compound; symmetry; system; functional; remark; result
Al5As2Sb3; R3m; -; evGW0@r²SCAN; -; "calculated widest band gap in the vicinity of the Fermi level 1.400 eV; calculated highest occupied to lowest unoccupied eigenvalue gap 1.400 eV"
Cu3Sn; I4/mmm; (100) surface, 9.6 Å film; r2SCAN; -; specific surface energy 1.11 J m⁻²
YCuP; -; slab cut parallel to the (11-20) plane, about 8 Å thick (on the ordered crystal's own axes), with Co for the outermost Cu; PBEsol; -; calculated E_gap 0.00 eV
trigonal Sr6Rh2Ag(10-11) surface; P-31m; 9.5 Å film; PBEsol; -; specific surface energy 0.48 J m⁻²
tetragonal TaIr4Al5; P4/mmm; zirconium dopant on a tantalum site (Zr_Ta), 1 in 4; r²SCAN+SOC; -; electronic DOS in a window of about ±0.4 eV centered on the Fermi energy 0.239 states/eV per atom
M-type GdTaO4; C2/c; (110) surface, 9.6 Å film; PBEsol; -; electron affinity χ 2.34 eV
monoclinic Mo4S5SeTe2; Pm; neutral sulfur vacancy (V_S) (site 2 of 5), 24-atom cell; r²SCAN+D3(BJ); -; "average outward displacement of the defect's nearest neighbors -0.018 Å; largest host-atom relaxation distance 0.053 Å"
CsY2TlSe4; P-6m2; (11-20) surface, 4.1 Å film; PBEsol; -; electron affinity χ 2.82 eV
tetragonal CaBiO2I(100) surface; I4mm; 9.9 Å film; TASK; -; electron affinity χ 2.57 eV
Au2In; I4/mcm; (101) surface, 9.1 Å film; GAM; -; work function 4.31 eV
Mo2V2S3Se5; Pm; Bi substituting for V (site 2 of 2), 1 in 4; HISS; doubtful; M_tot per cell 4 Bohr magnetons
SrZn3Sb3; R-3; Ga substituting for Sb, 1 in 12; PET-MAD-S 1.6 (machine-learned potential); -; substitutional energy 0.83 eV